With DFT-PBE, we obtain for ScCoTeSe (P3m1) a density of states N(E) averaged over approximately EF ± 0.2 eV of 0.767 states/eV per atom and an average band velocity magnitude at EF of 2.940 10⁵ m/s.